Task: estimate the r2SCAN on r2SCAN+rVV10 geometries result for an F atom (in a molecule with no bond to the surface; bonded to Xe; accepting an H bond from O; one of 2 alike) of intact adsorbed XeF2 on amorphous InGaZnO4 surface at a coverage of 6.9 OH per nm² (adsorbed at a surface density of 0.86 × 10¹⁴ per cm²) (remark: one small patch, and a learned potential made the glass; the surface is metastable, as it has a lower form; at best metastable, as a reacted form is lower; less sure, as electrons probably drifted into a level that the hole pulls down; a charge-transfer final state, so the main line may lie higher).
Answer: Bader charge on core-ionised F, counting the hole's positive charge 0.01 e and Bader electrons gained by the adsorbate upon core-hole creation (overestimates the charge transfer) 0.48

Q: What does r2SCAN+rVV10 give for one N2 molecule in amorphous Y2Si2O7 network (at one cell's bottleneck, in a ring of 4 Y, 2 Si and 6 O atoms, centred 1.15 Å from the nearest atom of the undisturbed glass, closest contact N to O 2.32 Å) (remark: a learned potential made the glass; bonds of the glass change; a lower path may be missing)?
A: The diffusion jump length λ is 5.6 Å, the Δr_max of the glass atoms (initial to final state of the jump) is 0.5 Å, the saddle-point energy of that single hop relative to its higher-energy endpoint (lower-precision settings) is 1.82 eV and the diffusion barrier of that individual hop from its more stable site, with coarser settings is 2.37 eV.

Task: estimate the PBEsol on HSE06 geometries result for a Ge vacancy (charge -2; 2.1 Å into the Si0.5Ge0.5 from the interface; nearest its centre are Si at 1.1 Å, Si at 2.1 Å and Ge at 2.1 Å) in a stack of pseudomorphic Si0.5Ge0.5 layer on the Si(001) substrate (remark: atoms' shifts narrowly missed their lab check; one small model of the interface).
Answer: defect-induced initial-state ΔEB(Si 2p) for one atom at a distance of 1.1 Å from the defect center 0.40 eV, defect-induced initial-state ΔEB(Si 2p) for one atom at a distance of 2.1 Å from the defect center -0.41 eV, defect-induced Ge 2p XPS binding energy shift in the initial-state approximation, averaged over 2 atoms located 2.1 Å from the center of the defect -0.67 eV, defect-induced initial-state ΔEB(Si 2p) for one atom at a distance of 3.5 Å from the defect center -0.31 eV, defect-induced Ge 2p XPS binding energy shift in the initial-state approximation, averaged over 2 atoms located 3.5 Å from the center of the defect -0.65 eV and defect-induced initial-state ΔEB(Ge 2p) for one atom at a distance of 3.6 Å from the defect center -0.31 eV

Q: What does DD-r2SCAN give for Al on Si's site next to interstitial O in diamond cubic Si (space group Fd-3m) (net spin 0 μB at charge +1 and 1 μB at charge 0) (remark: one charge is never the lowest (negative U); from an extrapolated curve; such values missed their lab check)?
A: The Franck–Condon energy EFC in final charge state +1, from the ground-state geometry of initial charge state 0 is 0.59 eV and the Franck–Condon energy EFC in final charge state 0, from the ground-state geometry of initial charge state +1 is 1.00 eV.

Q: What does ωB97M-V/SMD//B3LYP-D4 give for the aqueous cleavage of the Zr-O bond of Zr(OH)3-OSi(OH)3 (a cluster model of a silicate of Zr) by HCl (3 further explicit waters, etchant at 1 mol/L, its parts already together, a path on which the metal first binds the new group) (remark: this method missed its lab check; includes the metal's uptake of water; the metal may hold too few waters; forms with a further bridge, which can be much lower, were left out)?
A: The G(TS2, 2 H transfers) − G(separated reactants) at 25 °C is -37.1 kJ mol⁻¹.

Q: What does HSE06 on r2SCAN geometries give for cubic TaKO3 (space group Pm-3m) (cubic perovskite structure, stretched along [110] with the remaining stresses relaxed to zero) (remark: the same calculation in r2SCAN missed its lab check; in r2SCAN an instability sets in before the peak)?
A: The tensile σ_ideal (estimated at r2SCAN ε_peak) is 66.5 GPa.

Q: What does ωB97X-D3(BJ) give for the gas-phase TS for protolytic formation of Ta(PH2)Cl4 from TaCl5 and PH3 with release of HCl (singlet PES)?
A: The r(Ta–Cl) for the bond being broken is 2.71 Å, the Ta–Cl Mayer BO (bond being broken) is 0.47, the r(H–P) for the bond being broken is 1.83 Å, the H–P Mayer BO (bond being broken) is 0.33, the forming Ta–P bond length is 2.58 Å and the Mayer's bond order for the nascent tantalum-phosphorus bond is 0.87.

Q: What does r2SCAN+rVV10 give for a bilayer of GaSe-type GaInSe2 (Se-In-Ga-Se from the bottom) on ZrSe2 sliding from AbC AccA to AbC BaaB stacking (stacking listed bottom to top, anions in uppercase, layers strained to a common in-plane lattice constant) (remark: not checked against measurements; the shear stress is rough)?
A: The maximum restoring shear stress on sliding out of AbC AccA stacking is 328 MPa.

Task: estimate the rev-vdW-DF2 result for SiH2I adsorbed at Co/Si-terminated CoSi(100) with 0.6 nm⁻² of pre-adsorbed iPr-dad (1.56 nm² cell, iPr-dad: 1,4-diisopropyl-1,4-diazabutadiene).
Answer: internal Si-I bond length of the adsorbate 2.79 Å

Q: What does rev-vdW-DF2 give for the band of the O-H stretch of weakly hydrogen-bonded OH bonded to Al and Hf (one mode per cell) at the reacting site after the step O-H* + AlEt3 → O-AlEt2* + C2H6 on hydroxylated monoclinic HfO2(-111) with terminal and bridging OH densities of 2.3 and 2.3 nm⁻² respectively (cell area 1.3 nm²) (remark: not checked against measurements; the product may have lower forms)?
A: The surface-normal component of the infrared intensity per cell is 3.1 km/mol.

Task: estimate the RPBE result for Ge at the coincidence interface of Mo(110) with O-terminated α-quartz SiO2(0001) (one solute atom per 1.19 nm², matched at 17:6 surface cells, rotated by 4.7°, SiO2 strained by -0.9% and -4.3%) (remark: not checked against measurements; an idealized interface, with no sites tried inside the SiO2; the partner has distorted).
Answer: E_seg at the most favorable segregation site, relative to a substitutional site in bulk Mo (negative if bound) -0.67 eV

Q: What does r2SCAN give for antipolar orthorhombic (Pbca) HfO2 doped with 6.25 cat.% Lu, charge-compensated by oxygen vacancies on 1.56% of the O sites (in-plane lattice fixed to the polar phase's (001) plane at -2% biaxial strain, most stable orientation of this phase, one Hf30Lu2O63 special quasirandom structure) (remark: not checked against measurements)?
A: The energy relative to the polar orthorhombic Pca2_1 film is -42.3 meV per formula unit.

Task: estimate the DD-PBE0 on HSE06 geometries result for a substitutional manganese impurity at the lanthanum site in A-type La2O3 (charge 0, spin 2, about C1 symmetry, nucleus: Mn with 4 O at 1.89 to 1.93 Å, part of the defect and with the most spin).
Answer: N↑ − N↓ in the atom's Voronoi cell 3.811 electrons

Q: What does HSE06 on r2SCAN geometries give for a Ga atom (with a share of the trapped electrons; neighbours O at 1.90, 1.91, 2.09 and 2.21 Å; nearest metal In at 2.65 Å; 1.59 Å from the defect) at an O vacancy (charge 0; the missing O was bonded to 1 In and 2 Ga; nearest metals In at 1.5 Å, Ga at 1.6 Å, Ga at 2.4 Å, Zn at 2.7 Å and In at 3.4 Å) in amorphous In-Ga-Zn oxide (In:Ga:Zn = 3:1:1) (remark: such values missed their lab check; a learned potential made the glass)?
A: The ⁷¹Ga quadrupolar coupling constant C_Q is 20.2 MHz and the quadrupole asymmetry parameter η is 0.21.

Task: estimate the PBEsol on HSE06 geometries result for a substitutional gold impurity at the indium site in cubic InP (space group F-43m) (charge +1, spin 3/2, about Td symmetry, nucleus: In with 4 P at 2.56 to 2.57 Å, 8.33 Å from the atom with the most spin, mean of 12 alike) (remark: the ground state is unsure; a mean over unlike nuclei or directions; not a gapped ground state in this method; the isotropic part lacks core polarization).
Answer: ¹¹⁵In isotropic hyperfine constant 0.32 MHz and ¹¹⁵In dipolar hyperfine coupling T (A∥ = A_iso + 2T) 0.64 MHz

Q: What does r2SCAN on HSE06 geometries give for the complex formed by a substitutional silicon impurity at the boron site and a vacant nitrogen site in h-BN (space group P63/mmc) (at the measured lattice, charge +1, spin 1/2, about C2 symmetry, nucleus: B with 2 N at 1.41 to 1.42 Å, with the most spin, mean of 2 alike)?
A: The N↑ − N↓ in the atom's Voronoi cell is 0.300 electrons.